* Pt2ZnGa4 in R-3m: r²SCAN elastic tensor component C14 -2.4 GPa
* Mg2Ga5Al2 in P-1: r²SCAN elastic tensor component C15 1.0 GPa, elastic tensor component C16 0.4 GPa
* ErPt2Si in Pnma: r²SCAN elastic tensor component C66 46.6 GPa
* Fe6GaB2 in Immm: r²SCAN elastic tensor component C55 50.3 GPa
* Sr2Au3Ga4Al in P-4m2: r²SCAN elastic tensor component C44 18.4 GPa
* Rh6PtSn in C2/m: r²SCAN elastic tensor component C25 -3.9 GPa
* CrIrGa2 in Fm-3m: r²SCAN (remark: elastically unstable) elastic tensor component C11 125 GPa
* Ba8Pd2PtAu in P2/m: r²SCAN elastic tensor component C33 30.9 GPa